With HSE12, we obtain for Ba2PtNiO6 (Fm-3m) a calculated band gap of 0.00 eV.
With LAK, we obtain for Hf2Zr2CN3 (R-3m) a volume of 12.3 Å³/atom.
With DFT (LDA), we obtain for C8H18N2Te4 (C2/m) (-0.75% equibiaxial strain in (100)) a calculated band gap of 0.77 eV.
With MACE-MPA-0 (machine-learned potential), we obtain for BaMg5Au2 (Immm) a volume of 25.3 Å³/atom.
With r²SCAN+D3(BJ), we obtain for C18H4F4N4Te4 (P-1) (remark: doubtful) a mean electron effective mass of 1.82 m_e.
Calculations on C26H10N4 (P-1) (pressurized to 6 GPa) with r²SCAN50 (remark: doubtful: the k-mesh, or the interpolation on it, may be too coarse) yield a calculated band gap of 2.22 eV.
Calculations on Fe3Pt12Cu (P4/mmm) with DFT-PBEsol (remark: not the ground state) yield a volume of 14.3 Å³/atom.
With N12, we obtain for InSnCrF6 (P3) a calculated band gap of 1.98 eV.
With B3PW91, we obtain for Rh4BiP3S4 (R3) (P1 atomic arrangement with 50% mixed pairs) (remark: doubtful: it includes the strain energy of another functional's geometry) an energy relative to the R3 order of 0.018 meV/atom.
With DFT-r2SCAN, we obtain for Nb4Ru4CN3 (Pmm2) a density of 9.542 g/cm³ and a mean distance to the nearest neighbour of 2.090 Å.
With PET-OMat-S (machine-learned potential), we obtain for Y3Rh2Au (P4/mmm) an elastic constant C44 of 35.48 GPa, a Poisson's ratio (Hill average) of 0.334, a longitudinal speed of sound in a polycrystal of 4.102 km/s, a transverse speed of sound in a polycrystal of 2.049 km/s and an elastic Debye temperature of 247.2 K.
Calculations on Mg5SSeTe3 (R3m) with DFT (LDA) yield a calculated smallest direct gap of 1.641 eV.
With DFT-HSE06, we obtain for Cs2SnF2Br4 (C2/m) a calculated band gap of 3.76 eV.
With DFT-PBEsol, we obtain for YSeS (Cm) a lowest optical phonon at the zone centre (negative if imaginary) of 70.64 cm⁻¹, a mean electronic relative permittivity of 8.114 and a long-wavelength refractive index (mean over directions) of 2.849.
With vdW-DF2, we obtain for VW2S6 (Cm) (remark: doubtful: it includes the strain energy of another functional's geometry) a formation energy of -0.82 eV/atom.
With HSE06+D3(BJ), we obtain for phosphorus (Pa-3) (pressurized to 3 GPa) (remark: doubtful) a density of states within about 0.4 eV of the Fermi level of 0.236 states/eV per atom.